Calculated properties

Formula & Symmetry & Method & Plasma frequency ω$_p$ [eV] & v$_F$,rms [×10⁵ m/s] & ρ$_{0λ}$ product [×10⁻¹⁶ Ω m²] & Smallest intraband plasma frequency [eV] & Largest principal plasma frequency [eV] & ρ × λ (best axis) [×10⁻¹⁶ Ω m²] \\
\hline
ScRhIrSi2 & I-4m2 & r2SCAN & 4.47 & 5.38 & 14.9 & 3.89 & 5.45 & 10.7 \\
Y2TaIr4Ge3 & P-4m2 & r2SCAN & 2.36 & 2.73 & 26.6 & 1.42 & 2.71 & 20.3 \\